Simulation summary

Formula; Space group; Case; Theory; Remark; Formation energy E_f [eV]
Pb3SnS4; No. 31; neutral point defect Sn_Pb (site 1 of 2), 32-atom supercell, referenced to the pure elements; SCAN; doubtful: it includes the strain energy of another functional's geometry; 0.4
Ca2Rh3Al; No. 166; neutral point defect Al_Ca, 24-atom supercell, referenced to the pure elements; PBEsol; -; 0.3
Nb2WAlC2; P63mc; neutral W-on-Al antisite, 48-atom cell, from the pure elements; PBEsol; -; 1.9
Nb8As3P5; No. 35; neutral point defect As_P (site 2 of 3), 32-atom supercell, referenced to the pure elements; PET-MAD-S 1.6 (machine-learned potential); -; 0.6
Pd9AuSn2; No. 123; neutral point defect Sn_Pd (site 1 of 4), 24-atom supercell, referenced to the pure elements; r2SCAN; -; -1.5
Sc5Ir3; No. 193; neutral point defect H_i, 32-atom simulation cell, Ir-rich chemical potentials; HSE06; doubtful: it includes the strain energy of another functional's geometry; -0.8
Au2InAl3; No. 115; neutral point defect Au_i, 24-atom supercell, referenced to the pure elements; r²SCAN+D3(BJ); doubtful: it includes the strain energy of another functional's geometry; 0.8
In2Ga5As2Sb5; No. 44; neutral point defect As_Sb (next to 4 Ga), 28-atom supercell, referenced to the pure elements; r2SCAN; -; -0.2
KNaTa2O6; No. 38; neutral point defect V_O (2-fold site), 40-atom supercell, referenced to the pure elements; HSE06; doubtful: it includes the strain energy of another functional's geometry; 6.3
Zr3Ni4Si2; No. 157; neutral point defect V_Zr, 27-atom supercell, referenced to the pure elements; BEEF-vdW; doubtful: it includes the strain energy of another functional's geometry; 3.5
GaAlAs2; No. 6; neutral point defect As_i, 48-atom supercell, referenced to the pure elements; MS-B86bl; doubtful: it includes the strain energy of another functional's geometry; 3.5
La8SiGe5; No. 82; neutral point defect La_i, 28-atom supercell, referenced to the pure elements; PBEsol; -; 1.7
Ta2NbAl9; I4/mmm; neutral Al-on-Nb antisite, 48-atom cell, from the pure elements; PBEsol; -; 3.1
TiZr2TaSe8; No. 12; neutral point defect V_Se (site 4 of 4), 24-atom supercell, referenced to the pure elements; PET-OMat-S (machine-learned potential); doubtful: it includes the strain energy of another functional's geometry; 3.0
Nb2Co2GaBi; No. 122; neutral point defect V_Co, 24-atom supercell, referenced to the pure elements; HSE06; doubtful: it includes the strain energy of another functional's geometry; 2.4
SrPd6In6; No. 12; neutral point defect V_In (site 1 of 3), 26-atom supercell, referenced to the pure elements; PET-OMat-S (machine-learned potential); -; 0.2
GeSi13; No. 146; neutral point defect Si_i, 28-atom simulation cell, Si-rich chemical potentials; PBEsol; -; 3.2
Y4GaTeSe2; P2/m; neutral Y vacancy (next to 1 Ga, 3 Se and 2 Te), 32-atom cell, from the pure elements; HSE06; doubtful: it includes the strain energy of another functional's geometry; 1.8
CdSnSeTe; R3m; neutral Te vacancy, 28-atom cell, from the pure elements; r²SCAN+D3(BJ); doubtful: it includes the strain energy of another functional's geometry; 1.6
Fe15Co; Pm-3m; neutral Fe vacancy (site 3 of 4), 32-atom cell, Co-rich; PBEsol; -; 2.4
CdS; No. 160; neutral point defect V_Cd (site 2 of 3), 24-atom simulation cell, S-rich chemical potentials; LDA; doubtful: it includes the strain energy of another functional's geometry; 3.0
Ni3InSnS2; No. 166; neutral point defect Sn_In, 28-atom supercell, referenced to the pure elements; PBEsol; -; 0.2
Nb2PtSi2; No. 12; neutral point defect V_Si (next to 7 Nb, 1 Pt and 1 Si), 30-atom supercell, referenced to the pure elements; r2SCAN; -; 2.0
SrBiNO5; No. 1; neutral point defect V_O (site 5 of 6), 32-atom supercell, referenced to the pure elements; MS-B86bl; doubtful: it includes the strain energy of another functional's geometry; 3.6